DFT results

formula	experimental value	functional	remark	result
P-3m1 Sm2O2S(0001) covered by Cmce BaB2Se6(001)	-	r2SCAN+rVV10	-	work of separation 0.43 J/m²; shortest distance across 2.75 Å; interface dipole 0.65 eV
Ama2 Sr2GeSe4(100) on F-43m ScPtSb(110)	-	r2SCAN+rVV10 with HSE06 band edges	-	valence offset (film less substrate) -2.13 eV; conduction offset (film less substrate) -0.27 eV
I-42d CuAlSe2(110)/F-43m ZnSe(110)	-	HSE06	this method missed its lab check	conduction offset (film less substrate) 0.41 eV
F-43m CdS(110) on I-42d CdSnAs2(110)	-	r2SCAN+rVV10 with HSE06 band edges	not checked against measurements	valence offset (film less substrate) -1.35 eV; conduction offset (film less substrate) 0.57 eV
RhSb on β-Ga2O3(100)	-	r2SCAN with HSE06 band edges	this method failed its lab check	electron barrier 1.06 eV; hole barrier 3.13 eV
Fm-3m Cu(111) on I4122 CdAs2(100)	-	r2SCAN+rVV10	-	shortest distance across 2.28 Å; interface dipole 1.05 eV
Pnma MgB4(100) covered by Pmmn Cu3Al(100)	-	r2SCAN+rVV10 with HSE06 band edges	this method failed a lab check: a barrier's change between two metals on one substrate	electron barrier 1.06 eV; hole barrier -0.39 eV
I-42d CuGaTe2(110) covered by P-4m2 InGaAs2(112) [zincblende (110)], coincidence cell 2	-	r2SCAN+rVV10	-	work of separation 1.19 J/m²; shortest distance across 2.35 Å; interface dipole -0.02 eV
Fm-3m CeO2(111) covered by Pnma HfSi(001)	-	r2SCAN+rVV10	this method failed a lab check: work of separation	work of separation 2.35 J/m²
Pm-3m SrTiO3(110)/R3m BaTiO3(11-20)	the interface of SrTiO3 with BaTiO3: valence band offset = 0 eV (in size)	r2SCAN+rVV10 with HSE06 band edges	-	valence offset (film less substrate) 0.04 eV; conduction offset (film less substrate) -0.29 eV
amorphous SiO2/largely crystalline HfO2 with an oxide layer whose cations are 75% Zr and 25% Ca	-	r2SCAN with HSE06's opening	a learned potential made the glass	calculated slab gap 5.020 eV
W(110)/ML TiS3 junction	-	r2SCAN+rVV10	the sheet didn't stay whole	unrelaxed work of separation 5.802 J/m²; spacing 1.873 Å; work function of the contact 4.976 eV; change of vacuum level on adding the sheet -0.148 eV
P21/m V2O5(001)/P63/mmc InSe(0001)	-	r2SCAN+rVV10 with HSE06 band edges	-	valence offset (film less substrate) -2.46 eV; conduction offset (film less substrate) -0.75 eV
Hf2Cu/β-Ga2O3(010) Schottky contact	-	r2SCAN with HSE06 band edges	this method failed its lab check	electron barrier 0.16 eV; hole barrier 4.03 eV
I-42d CuGaSe2(110) covered by P63/mmc Ti2GaN(0001)	-	r2SCAN+rVV10	-	shortest distance across 2.50 Å; interface dipole 0.65 eV
Fm-3m Co(111) covered by P4/mmm TaRu(110)	-	r2SCAN+rVV10	-	work of separation 4.91 J/m²; shortest distance across 2.44 Å; contact potential -0.45 eV